crystal, symmetry, system, method, result
NaTa3O8, Ibam, at 300 K, r²SCAN, lattice thermal conductivity (a) 4.0 W/(m K); lattice thermal conductivity (b) 3.0 W/(m K); lattice thermal conductivity (c) 2.4 W/(m K)
BaWO4, P21/c, at 300 K, r²SCAN, median free path (heat carriers) 8.3 nm; median speed (heat carriers) 1.7 km/s; median lifetime (heat carriers) 4.3 ps